Computed values

Formula; Case; Theory; Remark; Result
SiCH3* + H* → CH4* + Si* on Cu(111); -; RPBE//rev-vdW-DF2; not checked against measurements; reaction energy at infinite separation of the adsorbed species 0.30 eV
CH2C* → CHC* + H* on Mo(111); -; rev-vdW-DF2; not checked against measurements; reaction energy at infinite separation of the adsorbed species -0.67 eV
reaction of adsorbed cyclo[CCHCH(O)CHCH] with adsorbed O to adsorbed cyclo[CCCH(O)CHCH] and OH on Ru(10-11); -; optB88-vdW//rev-vdW-DF2; not checked against measurements; reaction energy at infinite separation of the adsorbed species 0.85 eV
OCH3-terminated α-cristobalite SiO2(101) (4.9 OCH3/nm²); reaction OMe* + BuSH → SBu* + MeOH (BuSH = butanethiol), 1.63 nm² cell; r2SCAN+rVV10; not checked against measurements; "reaction energy to the adsorbed products, relative to the separated reactants -0.04 eV; net reaction energy with reactants and products at infinite separation 0.39 eV; desorption energy E_des of the gas-phase product 0.42 eV"
the reaction Rh(C2H4)2(Cp)* → Rh(C2H4)2* + (Cp)* on Rh(111); -; r2SCAN+rVV10//rev-vdW-DF2; "this method puts whole depositions too far uphill; the slab's lower magnetic state isn't used"; reaction energy at infinite separation of the adsorbed species -2.10 eV
the reaction Al(C2H5)F* → Al(C2H5)* + F* on Al/Rh-terminated RhAl(110); -; r2SCAN+rVV10//rev-vdW-DF2; this method puts whole depositions too far uphill; reaction energy at infinite separation of the adsorbed species 0.74 eV
amorphous Si2N2O with 1.7 NH2, 3.4 OH and 3.4 NH per nm²; reaction O-H* + Ru(tmm)(CO)3 → O-Ru(CO)3(tmm·H)* (Ru(tmm)(CO)3 = tricarbonyl(trimethylenemethane)ruthenium), 1.18 nm² cell; rev-vdW-DF2//r2SCAN+rVV10; "not checked against measurements; its edge-sharing tetrahedra may be unusually reactive; one patch of a glass that a learned potential made; the slab has a lower form"; reaction energy to the adsorbed products, relative to the separated reactants -0.37 eV
amorphous Si3N4 with 4.3 NH2 and 4.3 NH per 100 Å² of surface; "reaction [C2H3O2]* + Mo(C6H6)2 → [C2H3O2]Mo(C6H6)* + C6H6 at a full inhibitor layer of acetic acid (bound by AcOH + NH2* → C2H3O2* + NH3; 4.3 per nm²), less one molecule per cell,, 1.16 nm² cell"; rev-vdW-DF2//r2SCAN+rVV10; "not checked against measurements; a structure isn't fully relaxed; its edge-sharing tetrahedra may be unusually reactive; one patch of a glass that a learned potential made; the separated products may be too high; the slab has a lower form"; net reaction energy with reactants and products at infinite separation -0.10 eV